{"compound": "a-InZnO (In:Zn = 1:2)", "system": "O atom (bonded to 2 In and 2 Zn; 2.72 Å from the defect) at an O vacancy (charge 0; the missing O was bonded to 2 In and 2 Zn; nearest metals In at 1.5 Å, Zn at 1.9 Å, In at 2.6 Å, Zn at 3.0 Å and Zn at 3.0 Å)", "method": "LAK on r2SCAN geometries", "remark": "such values missed their lab check; a learned potential made the glass", "NQCC C_Q for ¹⁷O [MHz]": 1.91}
{"compound": "amorphous In-Ga oxide (In:Ga = 1:1)", "system": "In atom (bonded to 6 O; 3.77 Å from the defect) at interstitial H (charge +1; as a hydroxyl; nearest metals Ga at 2.5 Å, Ga at 2.6 Å, In at 2.7 Å, In at 3.0 Å and In at 3.0 Å)", "method": "r2SCAN meta-GGA", "remark": "such values missed their lab check, which had only other elements; a learned potential made the glass", "C_Q(¹¹⁵In) [MHz]": 306, "asymmetry parameter of the nuclear quadrupole interaction": 0.53}
{"compound": "InGaZnO4 with an amorphous structure", "system": "O atom (bonded to 1 In and 2 Ga; 3.10 Å from the defect) at an O vacancy (charge +2; the missing O was bonded to 2 In and 1 Ga; nearest metals Ga at 2.4 Å, In at 2.5 Å, In at 2.5 Å, Ga at 3.0 Å and Zn at 3.1 Å)", "method": "r2SCAN meta-GGA", "remark": "not checked against measurements; a learned potential made the glass; without the cell's charged background, about 0.2 eV higher per unit of positive charge; with the core hole its sign may differ", "ΔE_B(O 1s, initial state) with respect to the pristine-film O average [eV]": 0.14, "initial-state oxygen 1s core-electron binding energy minus that of the same atom without the defect [eV]": 0.34}
{"compound": "oxygen vacancy near the a-HfO2/a-InGa3Zn2O8 interface", "system": "site in the amorphous InGa3Zn2O8 film, 1.4 Å off interface 1, bonds to 2 gallium and 1 hafnium", "method": "r2SCAN meta-GGA", "remark": "one site in one model; a metastable level in HSE06; the glass itself may hold the carrier; includes a wider rearrangement of the stack; not converged with the cell's size; the same calculation in HSE06 missed its lab check", "defect level (+1/0) above E_V of a-InGa3Zn2O8 [eV]": 1.42}
{"compound": "amorphous-phase Ta2O5", "system": "one He atom, one amorphous cell, at its Ta5O5 ring bottleneck, nearest atom 1.8 Å from the center in the gas-free matrix, minimum penetrant–matrix distance He–O 2.06 Å", "method": "r2SCAN on r2SCAN+rVV10 geometries", "remark": "not checked against measurements; a learned potential made the glass; the barrier is only a lower bound for its path", "permeation barrier (highest point on the lowest-barrier path through the glass, relative to the free gas) [eV]": 1.16, "bottleneck energy of the easiest diffusion path through the glass, relative to the most stable site [eV]": 1.06}
{"compound": "free-standing (001) slab of polar orthorhombic (Pca21) HfO2 with 6 cation layers", "system": "c as polar axis, F⁻ addition and O → F exchange on the (+) and (−) surfaces respectively, 2 each per 26 Å² cell, surface polarity as cut", "method": "LDA on r2SCAN+rVV10 geometries", "remark": "not checked against measurements; the film left that phase as it relaxed, and what it became depends on the search", "surface excess energy per unit area, averaged over the top and bottom surfaces and referenced to the crystal and free HF and H2O at 0 K [J m-2]": -0.081, "energy with respect to the bulk monoclinic (P21/c) phase and isolated HF and H2O molecules at 0 K [meV per cation]": 26.6, "vacuum level difference between the polar faces (positive minus negative) [eV]": 0.00}
{"compound": "tetragonal Hf0.5Zr0.5O2:Lu,Ta (P42/nmc, 3.12% Lu and 3.12% Ta relative to all cations)", "system": "stress-free, Hf15Zr15LuTaO64 SQS supercell, one configuration", "method": "r2SCAN+rVV10", "remark": "this method missed its lab check", "total energy relative to the ferroelectric orthorhombic phase (Pca21) [meV per formula unit]": 51.1}
{"compound": "ZnTe", "system": "ruthenium at an interstitial site (Ru_i)", "method": "r2SCAN+rVV10", "QTAIM charge of the Ru atom with the defect in the +2 charge state [e]": 0.16, "QTAIM charge of the Ru atom with the defect in the 0 charge state [e]": -0.02, "QTAIM charge of the Ru atom with the defect in the -2 charge state [e]": -0.48}
{"compound": "gaseous WCl4Br", "system": "name: bromotetrachlorotungsten", "method": "ωB97X-D3(BJ)", "zero-point energy [eV]": 0.171, "lowest harmonic vibrational wavenumber [cm^-1]": 55, "highest ν_harm [cm^-1]": 434}
{"compound": "rock salt GaN with Mg on 25% of the cation sites and Zr on 25% of the cation sites", "system": "stress-free, one quasi-random Ga24Mg12Zr12N48 cell", "method": "DFT (PBEsol)", "remark": "not checked against measurements", "a-axis lattice parameter [Å]": 4.366}
{"compound": "gaseous NbCl5(AsH3)⁻", "system": "doublet, anion of: (arsine)pentachloroniobium", "method": "ωB97X-D3(BJ)", "largest ∠Cl–Nb–Cl [deg]": 173}
{"compound": "wurtzite AlN with Si on 6.25% of the cation sites and compensating vacancies on 2.08% of the cation sites", "system": "(0001) film at +1% biaxial strain, one quasi-random Al44Si3N48 cell", "method": "r2SCAN+rVV10", "mass per unit volume [g/cm3]": 3.219, "effective polar phonon frequency (⊥ c) [cm^-1]": 654, "effective IR-active phonon frequency for E ∥ c [cm^-1]": 602}
{"compound": "bilayer ZrSe2 (antiparallel, AbC AcB stacking)", "system": "site letters run upward through the stack, cations lowercase and anions uppercase", "method": "optB86b-vdW", "remark": "not checked against measurements", "computed energy gap [eV]": 0.31}
{"compound": "one adsorbed Cu atom on the bare (110) surface of RuO2", "method": "RPBE", "remark": "the same calculation in r2SCAN+rVV10 missed its lab check on metal adatoms; the slab's magnetism may be an artefact", "adsorption energy relative to the free atom (negative = bound) [eV]": -1.765}
{"compound": "c-In2O3", "system": "fluorine–magnesium complex (F_O–Mg_In), ground-state structure at each charge state q", "method": "HSEsol", "remark": "the supercell may bias an open shell's anisotropy; not checked against measurements", "lowest principal value of the elastic dipole tensor for q = +1, E_F = E_VBM (positive = expansive) [eV]": -3.5, "middle eigenvalue of the elastic dipole tensor, charge state +1, E_F at the valence band maximum (positive for lattice expansion) [eV]": -2.4, "highest principal component of the elastic dipole tensor, P_max (charge state +1, Fermi level at the valence band maximum, positive for expansion of the host) [eV]": -0.4}
{"compound": "*H2O → *OH + *H on C54-TiSi2(111) (Si-terminated)", "method": "optB88-vdW//rev-vdW-DF2", "remark": "the same calculation in rev-vdW-DF2 missed its lab check", "activation energy from the adsorbed reactant [eV]": 0.55, "apparent activation barrier, referenced to the gas-phase reactant [eV]": 0.22}